According to GW (G₀W₀@HSE06), Ag4C4N4Te3S (space group #6) ((001) in-plane biaxial strain of +1.5%) has a theoretical direct band gap of 3.275 eV and a median optical transition energy of 7.140 eV. At the evGW0@r2SCAN level, CsLiZrF6 (space group #149) ((0001) in-plane biaxial strain of +1.5%) shows a theoretical direct band gap of 11.10 eV. According to r2SCANh, Bi2Ge2O7 (space group #227) (at the lattice parameters of Bi2Sn2O7) has a theoretical direct band gap of 3.285 eV. According to HSEsol, AgGa2PSe2 (space group I-4m2) (-0.5% biaxial strain in the (001) plane) has a theoretical direct band gap of 1.210 eV. At the PBE0 level, Ag2SiSeTe2 (space group Cmc21) (-1.6% biaxial strain in the (100) plane) shows a theoretical direct band gap of 2.208 eV. At the GW (G₀W₀@r2SCAN) level, Ga3N2P (space group #36) shows a theoretical direct band gap of 2.950 eV. According to DFT-r2SCAN, TaNb2VO10 (space group Cm) (at 2 GPa) has a theoretical direct band gap of 1.514 eV. According to LAK, BaCaAsBr (space group R-3m) has a theoretical direct band gap of 2.560 eV.